DFT results

| Formula | Symmetry | System | Theory | Remark | Maximum atomic displacement in the host lattice [Å] |
|---|---|---|---|---|---|
| N2 Sc4 Se3 | C2/m, No. 12 | neutral native Sc interstitial, 27-atom simulation cell | r²SCAN | - | 0.339 |
| Cd1 F6 Li1 Rb2 | Fm3̄m, No. 225 | neutral native F interstitial, 40-atom simulation cell | r²SCAN | - | 0.532 |
| Ba4 C2 Cu1 Na1 O10 | I4̄2m, No. 121 | neutral native O interstitial, 36-atom simulation cell | HSE | - | 0.853 |
| BiSBr (bismuth sulfobromide) | P2₁/m, No. 11 | neutral Li at an interstitial site, 24-atom simulation cell | r2SCAN+D3(BJ) | - | 0.538 |
| ordered Sn₀.₃₇₅Si₀.₁₂₅Ge₀.₅ | Cm, No. 8 | neutral Ge vacancy (site 1 of 8), 48-atom simulation cell | r²SCAN | - | 2.048 |
| NaBaGaF6 | P312 | neutral Ga interstitial, 27-atom cell | HSE | - | 1.671 |
| C1 Si10 Sn1 | Pm, No. 6 | neutral Si vacancy (site 7 of 10), 48-atom simulation cell | r²SCAN | - | 0.496 |
| Cd2 Cs2 Po2 S1 | C2/m, No. 12 | neutral native Cd interstitial, 28-atom simulation cell | r²SCAN | - | 0.518 |
| Sc5 Te2 | Cmcm, No. 63 | neutral native Te interstitial, 28-atom simulation cell | r²SCAN | - | 0.828 |
| Mo1 Nb1 Te8 V2 | Pmm2, No. 25 | neutral native vanadium interstitial, 24-atom simulation cell | r2SCAN+rVV10 | doubtful | 0.341 |
| Ba2 Na2 O2 S4 U1 | P1̄, No. 2 | neutral Ba vacancy, 44-atom simulation cell | GGA-PBEsol | - | 1.007 |
| Al8 La1 Mn4 | I4/mmm, No. 139 | neutral native La interstitial, 26-atom simulation cell | GGA-PBEsol | not the ground state | 1.199 |
| O5 Sb1 V1 | C2/c, No. 15 | neutral Cu at an interstitial site, 28-atom simulation cell | r²SCAN | - | 0.325 |
| Cl5 Fr2 Mo1 O1 | I4mm, No. 107 | neutral native Mo interstitial, 36-atom simulation cell | r²SCAN | - | 0.986 |
| BaZnOS (barium zinc oxysulfide) | Pca2₁, No. 29 | neutral S vacancy, 32-atom simulation cell | r²SCAN | - | 0.791 |
| SiP₂O₇ (silicon pyrophosphate) | P2₁/c, No. 14 | neutral native O interstitial, 40-atom simulation cell | HSE | - | 0.811 |
| Bi5 La8 Si1 | I4̄, No. 82 | neutral O at an interstitial site, 28-atom simulation cell | r²SCAN | - | 0.419 |
| Ge5 S2 Se1 Te2 | P1, No. 1 | neutral Ge vacancy (site 4 of 5), 50-atom simulation cell | GGA-PBEsol | - | 0.538 |
| K2P3 | Fmmm | neutral P interstitial, 30-atom cell | HSE | - | 1.267 |
| CuIn | I4/m | neutral He interstitial, 24-atom cell | r²SCAN | - | 0.077 |
| Ag1 Au12 Zn3 | P4/mmm, No. 123 | neutral native Au interstitial, 32-atom simulation cell | r²SCAN | doubtful: a label or description may not fit the structure that was computed | 2.151 |
| NaBiTi₂O₆ (sodium bismuth titanate) | P4mm, No. 99 | neutral O vacancy (4-fold site), 30-atom simulation cell | GGA-PBEsol | - | 0.725 |
| filled skutterudite LaPt₄Ge₁₂ | - | neutral native Pt interstitial, 34-atom simulation cell | r²SCAN | - | 0.587 |
| Ag₃AsO₄ (silver arsenate) | P1̄, No. 2 | neutral O vacancy (site 3 of 4), 32-atom simulation cell | r²SCAN | - | 1.071 |